We ran transition-state theory on PBEsol on a single Co atom adsorbed at a close-packed step of Nb(110) (remark: the same calculation in r2SCAN+rVV10 missed its lab check on barriers; functionals disagree on its spin) and found that its hopping rate per path along the step edge, at its foot, at 25 °C is 140000 s⁻¹, its hopping rate per path along the step edge, at its foot, at 100 °C is 4e+06 s⁻¹, its hopping rate per path along the step edge, at its foot, at 250 °C is 1.8e+08 s⁻¹ and its hopping rate per path along the step edge, at its foot, at 400 °C is 1.5e+09 s⁻¹.
When the entrance-channel complex of the protolysis ZrF₄(g) + HN(CH₃)₂(g) → Zr(N(CH₃)₂)F₃(g) + HF(g) (singlet) is calculated with PW6B95-D3(BJ)//ωB97X-D3(BJ) (remark: not checked against measurements), the enthalpy relative to the separated reactants at 298 K is -105.5 kJ/mol.
When Cr incorporated on the Al sublattice in cubic AlP (charge +1, 2 unpaired electrons, no free-carrier scattering, 1e20 defects/cm³) is calculated with PBEsol (partly with r2SCAN force constants) + T-matrix and Boltzmann transport (remark: the same calculation in r2SCAN missed its lab check on dopants that give free carriers; the defect's scattering is probably a little low; leaves out scattering by the defect's spin or reorientation), the relative decrease in lattice thermal conductivity κ_L at 300 K is 32 % and the 1/κ_defective − 1/κ_pristine at 300 K is 5.6 m K/kW.
When SiCl₃ on the Si-terminated (111) surface of NiSi₂ precovered with 15.6 Ni/nm² (1.15 nm² cell) is calculated with RPBE//rev-vdW-DF2 (remark: the same calculation in rev-vdW-DF2 missed its lab check on clean surfaces), the formation energy referenced to gas-phase HCl, SiH₄ and H₂ is -2.83 eV and the ΔΔE_ads vs. clean surface (positive = weaker binding) is -0.52 eV.
We ran PBEsol on HSE06 geometries on Be on Si's site next to Cl on C's site in 4H-SiC in P63mc (4H polytype, charge 0, spin 1/2, on the hexagonal site of C and the quasi-cubic site of Si, about C1 symmetry) and found that its spin population summed over all Be atoms is 0.00 electrons, its spin population summed over all C atoms is 0.29 electrons, its spin population summed over all Cl atoms is 0.02 electrons and its spin population summed over all Si atoms is 0.68 electrons.
When a Ga atom (bonded to 4 O; to 5 O without the defect; 2.18 Å from the defect) at an O vacancy holding one H (charge +1; as H on metal; the missing O was bonded to 2 Ga and 2 Zn; nearest metals Ga at 1.7 Å, Ga at 2.2 Å, Zn at 2.5 Å, Zn at 2.5 Å and Zn at 2.9 Å) in amorphous Ga-Zn-O with Ga:Zn = 2:1 is calculated with LAK on r2SCAN geometries (remark: such values missed their lab check; a learned potential made the glass), the C_Q (e²qQ/h) of ⁷¹Ga is 31.3 MHz.
We ran LAK on r2SCAN geometries on amorphous In-Ga oxide (In:Ga = 1:2) (defect-free) (remark: such values missed their lab check, which had only other elements; a learned potential made the glass) and found that its mean absolute ¹¹⁵In quadrupolar coupling constant C_Q averaged over 8 quenched samples is 218 MHz, its minimum over 8 quenched structures of the average absolute quadrupolar coupling C_Q for ¹¹⁵In is 203 MHz, its highest per-sample mean magnitude of the ¹¹⁵In nuclear quadrupole coupling constant C_Q across 8 quenched samples is 238 MHz and its 1σ configurational spread of the mean ¹¹⁵In quadrupole coupling magnitude C_Q among 8 quenched configurations is 12 MHz.
We ran rev-vdW-DF2//r2SCAN+rVV10 on the reaction O-H* + Sn(iPr)(NMe2)3 → O-Sn(iPr)(NMe2)2* + HNMe2 (first ligand exchange) on hydroxylated α-Al₂O₃ (0001) with a bridging OH density of 15.3 nm⁻² (1.37 nm² cell) (remark: r2SCAN+rVV10 missed its lab check on barriers; the saddle may be that of another motion) and found that its reaction barrier with respect to the adsorbed initial state is 0.62 eV, its TS energy relative to isolated reactants is -0.58 eV and its E_a,rev (from adsorbed products) is 0.02 eV.